At the PBEsol on r2SCAN geometries level, dissolved Mn in VN (P-6m2, No. 187) (rich limits from the elemental reference phases or the onset of spontaneous vacancy formation, neglecting secondary compound phases) (remark: the same calculation in r2SCAN missed its lab check) shows an activation energy for V-vacancy-mediated diffusion at equilibrium under V-rich conditions, referenced to the most stable site of 7.34 eV and an equilibrium activation energy Q for diffusion via V vacancies in the N-rich limit, measured from its lowest-energy site of 4.58 eV.